Simulation summary

We ran LDA (VWN) on monoclinic K2Li4LaAcAs4 (C2/m, no. 12) (remark: doubtful: it includes the strain energy of another functional's geometry) and found that its enthalpy of mixing ΔH_mix from the P-3m1 end members KLi2AcAs2 and KLi2LaAs2 is 3.341 meV atom⁻¹.